DFT results

Compound; Case; Method; Remark; IR band strength gained per cell, quoted for a single line with the same peak height [km/mol]
α-cristobalite SiO2(101) with 4.9 single silanols per nm²; gain peak (mostly the symmetric C-H stretch of CH3 bonded to O) in the infrared difference spectrum (after less before, reacting groups only, field normal to the surface, 20 cm-1 line width) of the step O-H* + Si(nPr)(OMe)3 → O-Si(OMe)3* + C3H8, 1.6 nm² cell; r2SCAN+rVV10; "not checked against measurements; the product may have lower forms"; 35